When NbRu2Mo5 (space group I4/mmm) is calculated with DFT-PBEsol, the average volume per atom is 15.1 Å3/atom.
We ran DFT-PBEsol on Ta2NbRu (space group Fm-3m, no. 225) and found that its λ_ep is 0.272 and its electronic mean free path ℓ at 300 K is 11.32 nm.
We ran DFT (LDA) on In3GaAs3Sb (space group Pmm2, no. 25) (remark: without LO-TO splitting) and found that its maximum zone-center phonon frequency (no LO-TO splitting) is 246 cm^-1.
We ran DFT-r2SCAN on Rb2CaBr2I2 (space group I4/mmm, no. 139) and found that its maximum zone-centre phonon frequency ω_max of the modelled cell is 226.5 cm^-1.
When BaGaAlSe4 (space group P4/nbm) (+0.75% biaxial strain in the (001) plane) is calculated with DFT-r2SCAN (remark: without LO-TO splitting), the maximum zone-center phonon frequency (no LO-TO splitting) is 397 cm^-1.
When CaY2Au3 (space group P4/mmm, no. 123) is calculated with WC, the average volume per atom is 22.7 Å3/atom.
When LaPdNiZn (space group R3m, no. 160) is calculated with WC, the formation energy is -0.52 eV atom⁻¹.
When BiGeSbSe4 (space group R3m, no. 160) is calculated with DFT (LDA), the bulk modulus B_0 is 48 GPa.
When Cd4Zn2Se5Te (space group P3m1, no. 156) (P = 0.5 GPa) is calculated with DFT-PBEsol (remark: without LO-TO splitting), the maximum zone-center phonon frequency (no LO-TO splitting) is 219 cm^-1.
We ran DFT-r2SCAN on SrHfV2O8 (space group C2/m) (+1.5% uniaxial strain along [001]) and found that its strain-induced change in total energy is 0.909 meV/atom and its uniaxial stress σ (positive in tension) is 1.266 GPa.
We ran PET-OMAD-S (machine-learned potential) on TaIr5Al4 (space group P4/mmm, no. 123) (remark: without LO-TO splitting) and found that its maximum zone-center phonon frequency (no LO-TO splitting) is 419 cm^-1.
When NbIr (space group P4/mmm, no. 123) (ε = -1.5% along [100], all other strain components zero) is calculated with DFT-HSE06 (remark: without LO-TO splitting), the maximum zone-center phonon frequency (no LO-TO splitting) is 218 cm^-1.
When L21 TiNi2In is calculated with DFT-r2SCAN, the N(E) within ~0.2 eV of E_F is 0.829 states/eV per atom and the average v_F is 3.111 10⁵ m/s.
When AgMgSn (space group I4mm, no. 107) is calculated with r²SCAN+SOC, the average volume per atom is 21.1 Å3/atom.
We ran HSE06+D3(BJ) on C6N4 (space group P21/c, no. 14) (P = 1 GPa) and found that its calculated E_gap is 3.04 eV.
We ran DFT (LDA) on Ge2AsPSe2 (space group P-1, no. 2) (remark: doubtful: the gap is so narrow that the bands may be inverted) and found that its harmonic mean of the directional hole effective masses is 0.490 m_0.